Computed values

1. amorphous SiO2 surface bearing 4.1 OH groups per nm², tetrakis(dimethylamido)zirconium adsorbed on a full inhibitor layer of (dimethylamino)trimethylsilane (bound by SiMe3(NMe2) + H* → SiC3H9* + C2H7N; 2.8 per nm²), less one molecule per cell,, simulation cell cross-section 1.45 nm²: transition-state theory on optB88-vdW//r2SCAN+rVV10 (remark: not checked against measurements; one patch of a glass that a learned potential made; the slab has a lower form; with estimated vibrations) Arrhenius parameter E_a of molecular desorption at 250 °C 0.93 eV, log10[k_des,mol (s⁻¹)] at 150 °C 7.9, log10[k_des,mol (s⁻¹)] at 250 °C 10.0, log10[k_des,mol (s⁻¹)] at 350 °C 11.4